Calculated properties

At the r²SCAN level, Cu₄(NH₃)(CN₂)₂ [P6₃mc, #186] (remark: without LO-TO splitting) shows a highest optical phonon frequency at Γ of 3463 1/cm.
According to r2SCAN+rVV10, SrBi2O4 [C2/m] (remark: without LO-TO splitting) has a highest optical phonon frequency at Γ of 677 1/cm.